Computed values

| formula | method | remark | refractive index at 633 nm |
|---|---|---|---|
| a-Sn0.8Si0.12Zn0.08O1.92 | r2SCAN with HSE06's shift | a learned potential made the glass | 1.993 |
| amorphous Si78P12La10 oxide | r2SCAN with HSE06's shift | a learned potential made the glass | 1.535 |
| a-Zn0.54In0.46O1.23 | r2SCAN with HSE06's shift | a learned potential made the glass | 2.177 |
| amorphous In34Sn34Zn32 oxide | r2SCAN with HSE06's shift | a learned potential made the glass | 2.111 |